Computed values

W on tetragonal WSi2(112), Si-terminated and precovered with 4.8 CH fragments/nm², 1.24 nm² cell
functional: rev-vdW-DF2
remark: this method missed its lab check on clean surfaces; the layer rearranges into a higher form than its reference, and a lower one may exist
formation energy (against W(s)): 1.15 eV
change in adsorption energy from the clean surface (positive if weaker): -0.30 eV

a Ga vacancy near the interface of SiO2 on the polar faces of Al0.25Ga0.75N, 5.8 Å into the Al0.25Ga0.75N from interface 1, the metal face, (0001), of Al0.25Ga0.75N against SiO2, at a site bonded to 4 N, Fermi level at the VBM of Al0.25Ga0.75N, against α-Ga
functional: HISS
remark: one site in one model; the defect moves or rebonds away from this site; not converged with the cell's size; an unsure charge correction; a hybrid's energy for a metal is a doubtful reference; not checked against measurements
formation energy (charge +4): 3.56 eV

interstitial H near the HfO2/GaAs(110) interface, 1.9 Å into the GaAs from interface 2, the lower (110) face of GaAs against HfO2, bonded to 1 As + 1 Ga at charge +1, bonded to 1 Ga at charge -1, Fermi level at the VBM of GaAs, against H2 molecules
functional: DFT-r2SCAN
remark: one site in one model; includes a wider rearrangement of the stack; not converged with the cell's size; not checked against measurements
formation energy (charge -1): 1.46 eV

SiH3 at Ni-terminated Ni2Si(100) (δ phase, b < a < c axis convention) precovered by 2.9 CH2CHCH2 per nm², 1.05 nm² cell
functional: optB88-vdW//rev-vdW-DF2
remark: the same calculation in rev-vdW-DF2 missed its lab check on clean surfaces; the layer rearranges into a higher form than its reference, and a lower one may exist
formation energy (against SiH4(g) and H2(g)): -1.02 eV
change in adsorption energy from the clean surface (positive if weaker): 0.62 eV

substitutional F at the O site in amorphous InGaZnO4 quenched at 270 K/ps, at an O site originally bonded to Ga at 1.90 Å, Ga at 2.04 Å, In at 2.12 Å, In at 2.30 Å, Fermi level at the conduction band minimum, against ½F2 and ½O2
functional: DFT-r2SCAN
remark: a learned potential made the glass; not checked against measurements; one site in one model; includes a lasting rearrangement of the glass
formation energy (charge +1): -1.11 eV

Ge vacancy near the SiO2/strained Si0.5Ge0.5(001) interface (in-plane lattice parameter of Si), 2.0 Å into the Si0.5Ge0.5 from interface 2, at a site bonded to 1 Ge + 3 Si, Fermi level at the VBM of Si0.5Ge0.5, against Ge
functional: DFT-r2SCAN
remark: one site in one model; the defect moves or rebonds away from this site; its rebonding leaves an atom further out short of a bond; not converged with the cell's size; not checked against measurements
formation energy (charge -3): 3.90 eV

an O vacancy near the interface of amorphous La2O3 on amorphous HfO2, 3.2 Å into the amorphous HfO2 from interface 2, at a site bonded to 3 Hf, Fermi level at the VBM of amorphous La2O3, against O2 molecules
functional: DFT-HSE06
remark: one site in one model; not converged with the cell's size; a lower structure may be missing; not checked against measurements
formation energy (charge +2): -0.74 eV

interstitial H near the interface of Al2SiO5 on GaN(0001), 3.3 Å into the amorphous Al2SiO5 from interface 2, the N face, (000-1), of GaN against Al2SiO5, bonded to 1 O at charge +1, bonded to 2 Al at charge -1, Fermi level at the VBM of GaN, against H2 molecules
functional: HISS
remark: one site in one model; includes a wider rearrangement of the stack; not converged with the cell's size; not checked against measurements
formation energy (charge -1): 3.52 eV